1. zinc blende GaN: HSE06@PBE calculated smallest direct gap 3.021 eV; vs measured: band gap = 3.3 eV (cubic)
2. Ga2Al4N3As3 (Cm): r2SCAN lattice constant a 13.38 Å, b 3.552 Å, cell parameter along the c axis 8.436 Å, density 4.418 g/cm3, average nearest-neighbor distance ⟨dNN⟩ 2.083 Å, conventional-cell β 105.4 degrees
3. orthorhombic TiAlRu (Pmma): PBEsol heat of formation -0.46 eV atom⁻¹
4. Ti5Pb3 (P63/mcm), -1.2% uniaxial strain along [0001]: PET-OMat-S (machine-learned potential) E(ε) − E(0) 1.523 meV per atom, applied uniaxial stress (σ > 0 for tension) -1.942 GPa
5. orthorhombic Zr3Co4Si4 (Immm), (001) plane strained biaxially by -1.6%: r2SCAN longest Si–neighbour distance in the first coordination sphere 2.768 Å, strain component in the direction normal to (001) 1.000 %
6. orthorhombic FePd3Ni2 (Cmmm): PBEsol (remark: without LO-TO splitting) highest-frequency Γ mode without LO–TO splitting 246 cm^-1
7. monoclinic Ga2Al2N3P (Cm): r2SCAN mean atomic volume 13.0 A^3/atom
8. C2H3As (Cmc21): HSE06+D3 calculated smallest direct gap 4.064 eV, direction-averaged hole mass mh (harmonic mean) 1.925 mₑ
9. PtCu5Al4 (P3m1), -1.2% biaxial strain in the (0001) plane: HSE06 E(ε) − E(0) 3.509 meV per atom, mean in-plane stress (negative in compression) -3.236 GPa
10. orthorhombic LaAgO3 (Ama2): r2SCAN (remark: doubtful) electron effective mass m* 2.52 mₑ
11. trigonal AgGaS2 (P3m1), lattice parameters set to AgAlS2 values: HSE06 calculated E_gap 1.82 eV; vs measured: unstrained AgGaS2 (chalcopyrite, I-42d): band gap = 2.76 eV
12. rhombohedral Ag2TeBr6 (R-3), R-3 site ordering, fraction of unlike pairs = 33%: r²SCAN+D3(BJ) mean atomic volume 27.2 A^3/atom
13. A15 Nb3Al (Pm-3n), -1.5% uniaxial strain along [001], other dimensions held: r2SCAN electronic DOS in a window of about ±0.2 eV centered on the Fermi energy 1.389 states/eV per atom, E(ε) − E(0) 1.877 meV per atom, applied uniaxial stress (σ > 0 for tension) -3.412 GPa
14. tetragonal VPO5 (P4/nmm), starting from the P4/nmm structure: HSE06 (remark: doubtful: it relaxed to a cell whose proportions differ from the given one's by over 8%) elastic constant C33 9.81 GPa, elastic constant C44 6.69 GPa, Poisson's ratio νH in the Hill approximation 0.248, vL (polycrystal) 5.270 km s⁻¹, S-wave velocity of the polycrystalline material 3.050 km s⁻¹, elastic-constant Debye temperature TD 432.9 K
15. orthorhombic La4NiPdN4 (Cmmm), (001) plane strained biaxially by +3.6%: r2SCAN longest Pd–neighbour distance in the first coordination sphere 2.141 Å, strain component in the direction normal to (001) -2.297 %
16. tetragonal Pb2TiO3F2 (P4/nmm): SevenNet-l3i5 (machine-learned potential) min. optical phonon freq. at Γ (imag. as negative) -42.81 cm^-1
17. tetragonal Ba2PdHg3Ga4 (P-4m2): r²SCAN+SOC electronic DOS in a window of about ±0.2 eV centered on the Fermi energy 0.419 states/eV per atom
18. trigonal TaNb2MoCo8 (P3m1), under 5 GPa: HISS (remark: doubtful: the cell isn't fully relaxed) mean atomic volume 13.1 A^3/atom
19. rhombohedral Rb2K2ZnBi2 (R-3m): PBE0 calculated smallest direct gap 1.712 eV
20. monoclinic Cu3AsS3Se (Cm): MS-PBEl (remark: doubtful: it includes the strain energy of another functional's geometry) heat of formation -0.10 eV atom⁻¹
21. rhombohedral MoCo2CuAl4 (R-3m): LDA mean atomic volume 12.3 A^3/atom
22. rhombohedral V4Mo (R-3m): PET-OMat-S (machine-learned potential) mean atomic volume 13.9 A^3/atom
23. L12 PdCu3: mBEEF electronic DOS in a window of about ±0.2 eV centered on the Fermi energy 0.374 states/eV per atom, mean Fermi speed 7.115 10⁵ m/s
24. tetragonal Ir8Li3CuGe4 (I4/mmm): HSE06 mean atomic volume 13.0 A^3/atom